First-principles data

r2SCAN+rVV10 run on TlSrPSe₄ in No. 11 finished: formation energy from the elements = -0.92 eV per atom
r2SCAN+rVV10 run on FrNaCdS2 in I-4m2 finished: formation energy from the elements = -1.15 eV per atom
r2SCAN run on Th₂ZrB₆C₃ in No. 191 finished: formation energy from the elements = -0.67 eV per atom
r2SCAN run on Y₆C₃SeS₂ in No. 12 finished: formation energy from the elements = -1.49 eV per atom
r2SCAN run on SrRh₆Ga₁₂ in No. 166 finished: formation energy from the elements = -0.58 eV per atom
r2SCAN run on C15 ZrFe₂ in No. 227 finished: formation energy from the elements = -0.20 eV per atom [observed: formation enthalpy = -75 kJ/mol, or -0.26 eV/atom]
r2SCAN run on La₁₀Ge₃Te₃ in No. 189 finished: formation energy from the elements = -1.07 eV per atom
r2SCAN run on LaGa₂Al₄ in No. 65 finished: formation energy from the elements = -0.32 eV per atom
r2SCAN+rVV10 run on TbZrSb in No. 139 finished: formation energy from the elements = -0.96 eV per atom
r2SCAN run on Ba₂PdPtZn₆ in No. 225 finished: formation energy from the elements = -0.43 eV per atom
r2SCAN+rVV10 run on C₆H₂Cl₄InN₂S₄ in No. 63 finished: formation energy from the elements = -0.19 eV per atom
r2SCAN run on Sc6AgIn5 in Cmmm finished: formation energy from the elements = -0.50 eV per atom
r2SCAN run on Pt₂NiAl in No. 65 finished: formation energy from the elements = -0.67 eV per atom
r2SCAN run on SrCa₃Au₄ in No. 123 finished: formation energy from the elements = -0.79 eV per atom
r2SCAN run on RbOsNbO₆ in No. 8 finished: formation energy from the elements = -2.00 eV per atom
r2SCAN run on CeFe₂SiC in No. 63 finished: formation energy from the elements = -0.39 eV per atom
r2SCAN+rVV10 run on C₉H₁₁NOS in No. 2 finished: formation energy from the elements = -0.08 eV per atom
r2SCAN run on Ca₂AgGa₃ in No. 8 finished: formation energy from the elements = -0.52 eV per atom
r2SCAN+rVV10 run on HgCdSe₂ in No. 160 finished: formation energy from the elements = -0.47 eV per atom
r2SCAN+U run on KNpF₅ in No. 15 finished: formation energy from the elements = -3.67 eV per atom
r2SCAN run on K₂ZnPd₂O₆ in No. 12 finished: formation energy from the elements = -1.14 eV per atom
r2SCAN+rVV10 run on Cs₂MgNp₂Se₆ in No. 12 finished: formation energy from the elements = -1.59 eV per atom
r2SCAN run on CaLa₄Ga₅ in No. 123 finished: formation energy from the elements = -0.59 eV per atom
r2SCAN+rVV10 run on C7H8ClNO in P21/c finished: formation energy from the elements = -0.23 eV per atom